At the r²SCAN level, an antimony substitutional on selenium in ordered HgSe0.5Te0.5 (P-4m2) (1 in every 8 substituted) shows a lattice constant a of 4.509 Å, a lattice constant c of 12.87 Å, a mean distance from the doped site to its 4 nearest neighbours of 2.717 Å and a change in volume per atom of 0.763 %.
At the r²SCAN+rVV10 level, the (100) surface of BaY2NiO5 (Immm) (7.5 Å film) (remark: not the ground state) shows a net moment of 0.2 μB per atom.